Calculated properties

Task: estimate the r2SCAN+rVV10 result for an isolated Rh adatom on Os(0001).
Answer: shortest adatom–Os bond length at the saddle point of the hop with the lowest activation energy 2.43 angstrom, saddle-point height over the outermost atom of the clean surface, lowest-energy hopping path 1.97 angstrom, Bader charge at the saddle point of the lowest-barrier hop -0.09 e and adatom spin moment magnitude (Hirshfeld) at the lowest-barrier hopping saddle point 0.63 Bohr magnetons